We ran r2SCAN+SOC on CuInO2 in P3m1 and found that its calculated band gap is 0.00 eV. When substitutional Br on the Te site (Br_Te) (next to 3 Sb) in rhombohedral In1 S1 Sb1 Te2 in R3m (1 in 14) is calculated with r2SCAN+D3(BJ), the lattice constant a is 4.196 Å, the lattice constant c is 29.25 Å, the mean distance from the doped site to its 3 nearest neighbours is 3.134 Å and the change in volume per atom is 3.016 %. When the (110) surface of cubic MnNi2Al intermetallic in Fm-3m (8.1 Å film) is calculated with GGA-PBEsol, the density of states within about 0.2 eV of the Fermi level is 0.643 states/eV per atom, the spin polarisation near the Fermi level is -19.58 % and the largest spin moment on one atom is 3.474 μB. When monoclinic scandium aluminum indium nitride Sc3Al2InN6 in C2/m is calculated with DFT-LDA, the mean electron mass is 0.44 electron masses.